{"formula": "PbMnCl6", "sg": "Pmma", "xc": "rVV10", "maximum site-projected spin moment [Bohr magnetons]": 3.589}
{"formula": "Pb2ZrSnO6", "sg": "Amm2", "xc": "PBE", "remark": "doubtful: it includes the strain energy of another functional's geometry", "ΔHf [eV per atom]": -1.9}
{"formula": "tin diselenide", "sg": "I-42d", "experimental value": "SnSe2 (trigonal, P-3m1): density = 6.01 g/cm³", "xc": "PBE", "density ρ [g/cm^3]": 4.426, "mean NN distance [angstrom]": 2.576, "unit cell dimension a [angstrom]": 6.299, "c-axis length [angstrom]": 10.46, "average distance from the Sn site to its 4 nearest neighbors [angstrom]": 2.576}
{"formula": "BaNiWSnO6", "sg": "F-43m", "xc": "PBE+U", "maximum site-projected spin moment [Bohr magnetons]": 1.722}
{"formula": "MgNiF4", "sg": "Cmmm", "xc": "PBEsol", "electron band mass [m0]": 2.08}
{"formula": "Ta3Nb4WC4", "sg": "P3m1", "xc": "r²SCAN", "calculated band gap [eV]": 0.0}
{"formula": "tetragonal TlSe", "sg": "I4/mcm", "xc": "PET-OMAD-S (machine-learned potential)", "lowest zone-center optical phonon frequency (negative if imaginary) [1/cm]": 17.29}
{"formula": "InAgZr2O6", "sg": "I-42m", "xc": "r²SCAN", "average volume per atom [Å³ per atom]": 13}
{"formula": "Pb3Ge7C2", "sg": "Cm", "xc": "r²SCAN", "density ρ [g/cm^3]": 6.996, "mean NN distance [angstrom]": 2.302, "unit cell dimension a [angstrom]": 16.59, "lattice constant b [angstrom]": 3.478}
{"formula": "MgW", "sg": "Cmmm", "case": "(001) biaxial strain, ε = -1.5%", "xc": "PBEsol", "unit cell dimension a [angstrom]": 3.294, "lattice constant b [angstrom]": 4.169, "c-axis length [angstrom]": 4.730, "density ρ [g/cm^3]": 10.64, "mean NN distance [angstrom]": 2.657, "distance from magnesium to the closest atom in its first coordination shell [angstrom]": 2.657}
{"formula": "K6NCl3", "sg": "Fm-3m", "xc": "PET-MAD-S 1.6 (machine-learned potential)", "average volume per atom [Å³ per atom]": 35}
{"formula": "NiIn2SnO6", "sg": "P-6m2", "case": "+3.6% (0001) biaxial strain, out-of-plane dimension fixed", "xc": "LAK", "mean density of states in a window of roughly ±0.2 eV centred on EF [states/eV per atom]": 0.156}